First-principles data

Compound; Symmetry; Case; Functional; Remark; Result
wurtzite GaP; -; substitutional Sn on the Ga site (SnGa), 1 of 18 replaced; PBEsol; -; energy of substitution 1.72 eV
(1 0 0)-oriented Ca2O4Pt surface; Pbam; t_film = 5.7 Å; vdW-DF-C09; doubtful: it includes the strain energy of another functional's geometry; surface energy per unit area 2.22 J/m^2
CdMg6S8Zn; P4/mmm; substitutional As on the S site (AsS) (next to 6 Mg), 1 of 16 replaced; r²SCAN; -; energy of substitution 3.46 eV
CdCsF6NiRb; F-43m; -; B1WC; not the ground state; calculated VBM–CBM gap 4.55 eV